First-principles data

Calculations on a (1 0 1) slab of Au2SiTe4 (No. 121) (15.6 Å slab) with vdW-DF3-opt2 (remark: doubtful: it includes the strain energy of another functional's geometry) yield a surface energy per unit area of 0.34 J/m^2.